{"formula": "CaIn2SnO6", "sg": "R3", "xc": "HISS", "calculated E_g [eV]": 4.3}